Simulation summary

When calcite-type VBO3 (R-3c) is calculated with DFT-HSE06, the heat of formation is -2.68 eV/atom.